Computed values

ClNPb2 [R-3m, #166], at 1 GPa by DFT-r2SCAN -> density of states within about 0.2 eV of the Fermi level 0.092 states/eV per atom
wurtzite OZn, -1% uniaxial strain along [0001] by DFT-PBE (remark: doubtful) -> mean electronic relative permittivity 5.495; vs measured: unstrained OZn (P63mc): electronic permittivity = 3.7
CTiO4 [Cmmm] by DFT-PBEsol -> formation energy -1.06 eV/atom
AsBPSc [R3m, #160] by DFT-PBEsol -> formation energy -0.19 eV/atom
1T-HfSe2 [P-3m1, #164] by optB88-vdW -> lowest optical phonon at the zone centre (negative if imaginary) 102.1 cm⁻¹
Al4TeSe2S [P3m1], on the lattice of Ga4TeSe2S by PBE0@PBE -> calculated band gap 2.04 eV
B2CoFe [Amm2, #38], +4.5% shear strain between [001] and [100] by PET-OMat-S (machine-learned potential) -> energy relative to the unstrained cell 9.467 meV/atom, shear stress 8.581 GPa
Al2O6PbZr [P4/mmm, #123] by DFT-PBEsol -> volume 10.1 Å³/atom
Ge4SnSiN8 [R3m], -0.5% biaxial strain in the (0001) plane by HSE06+D3(BJ) -> calculated band gap 2.83 eV
ordered W0.5Mo0.5O3 [P21, #4] by SCAN (remark: doubtful) -> hole mass (harmonic mean over directions) 1.624 m_e
CoHf2Pt3Si4 [C222, #21] by DFT-PBEsol -> volume 15.0 Å³/atom
Fe4MnNi11 [Cm, #8] by DFT-PBE -> net magnetic moment 1.32 μB/atom